{"compound": "silicon", "space_group": "No. 8", "method": "r2SCAN", "gap slope with pressure [meV/GPa]": -14.8, "calculated gap slope with log volume [eV]": 1.29, "calculated least direct gap slope with log volume [eV]": 1.29, "hydrostatic bulk modulus [GPa]": 87.1, "experiment": "Si (Fd-3m): pressure slope of the gap -14.1 meV/GPa, bulk modulus 98.8 GPa (isothermal)"}
{"compound": "BaLaAuO3", "space_group": "No. 63", "method": "r2SCAN shifted to the HSE06 gap", "refractive index at long wavelengths": 2.08, "electronic permittivity": 4.31, "refractive index at 589 nm": 2.14, "birefringence at long wavelengths": 0.084, "birefringence at 589 nm": 0.092, "Abbe number": 22}
{"compound": "La14Co3Pt6", "space_group": "P3m1", "method": "r2SCAN", "calculated band gap with spin-orbit coupling [eV]": 0.00}
{"compound": "(NH4)2VO(P2O7)", "space_group": "P4bm", "method": "r2SCAN+U+rVV10", "mean electron effective mass [m_e]": 28.00}
{"compound": "Ba2In3Al4Sn", "space_group": "No. 115", "method": "r2SCAN", "absorption of a small sphere in water (400 to 700 nm) [μm²/μm³]": 11, "absorption of a small sphere in water (700 to 1350 nm) [μm²/μm³]": 4.3}
{"compound": "Y3Rh4Sn4", "space_group": "Immm", "method": "r2SCAN", "reflectance (450 nm) [%]": 38, "reflectance (550 nm) [%]": 46, "reflectance (633 nm) [%]": 51, "reflectance (650 nm) [%]": 52}
{"compound": "Y2Pd3Si2", "space_group": "C2/m", "method": "r2SCAN", "electrons per atom (filled shells, Y 4d)": 2.1, "band centre from the Fermi level (filled shells, Y 4d) [eV]": -2.37, "electrons per atom (filled shells, Pd 4d)": 9.2, "band centre from the Fermi level (filled shells, Pd 4d) [eV]": -3.59, "electrons per atom (filled shells, Si 3p)": 3.0, "band centre from the Fermi level (filled shells, Si 3p) [eV]": -3.25}
{"compound": "Mg2NiP", "space_group": "No. 38", "method": "r2SCAN", "mean Bader basin volume (Mg) [Å³]": 6.3, "mean Bader basin volume (Ni) [Å³]": 24.8, "mean Bader basin volume (P) [Å³]": 27.0}
{"compound": "Li3SrP2", "space_group": "No. 12", "method": "r2SCAN", "mean Bader basin volume (Li) [Å³]": 3.7, "mean Bader basin volume (Sr) [Å³]": 19.7, "mean Bader basin volume (P) [Å³]": 39.5}
{"compound": "Ti3Se2", "space_group": "No. 139", "method": "r2SCAN+rVV10", "shear modulus [GPa]": 44.1, "Young's modulus [GPa]": 107, "Poisson ratio": 0.21, "density [g/cm³]": 5.39, "hydrostatic bulk modulus [GPa]": 46.7, "universal anisotropy index": 3.6}
{"compound": "K2GeVF6", "space_group": "P-1", "method": "r2SCAN+U", "hole mass (along [1−11]) [m_e]": 14, "hole mass (at 2° from [11−1]) [m_e]": 14}
{"compound": "PrCrTeO6", "space_group": "No. 163", "method": "r2SCAN+U", "sizes of spin moments without 4f moments (with spin-orbit coupling, Cr) [μB]": 2.43}